Calculated properties

When InAl4P5 (No. 8) is calculated with DFT-PBEsol, the longitudinal speed of sound in a polycrystal is 6.886 km/s, the transverse speed of sound in a polycrystal is 3.806 km/s and the elastic Debye temperature is 455.3 K.